First-principles data

When an ultrathin sheet of ordered GaSe₀.₅S₀.₅ is calculated with revTPSS (remark: doubtful), the conduction band minimum below the vacuum level is 3.8 eV. We ran LDA on an ultrathin sheet of InSbSe₂Te (remark: doubtful) and found that its conduction band minimum below the vacuum level is 4.9 eV.